Crystal	Symmetry	Case	Theory	Result
Ag2ZnGeSe2Te2	No. 1	-	HSE06	calculated band-gap energy 0.00 eV
ZrPt2In	P4/mmm	-	HSE06	average DOS within approximately ±0.4 eV of the Fermi level 0.518 states/eV per atom
Rh3Ni2Cu	No. 156	-	r2SCAN	average DOS within approximately ±0.2 eV of the Fermi level 1.185 states/eV per atom; degree of spin polarisation around EF -27.37 %; maximum local spin moment 0.915 μ_B
Ti3MoPd2	No. 164	at 4 GPa	r2SCAN	atomic volume 15.2 Å³/atom
NiPt	Amm2	-0.5% uniaxial strain along [001]	r2SCAN	reflectance R at λ = 589 nm 67.73 %; index of refraction n for 589 nm light 2.577; Im(ñ) at 589 nm 4.376; index of refraction n for 193 nm light 1.284; Im(ñ) at 193 nm 1.610
CoGeO3	No. 155	-	PBEsol	wavenumber of the lowest-lying optical phonon at the Brillouin zone centre (negative if imaginary) 152.7 1/cm
PbBi3O7	No. 20	-	r2SCAN	E_form -1.14 eV/atom
Sr3Ca3As4Sb2	P-62m	-	r2SCAN	E_form -1.23 eV/atom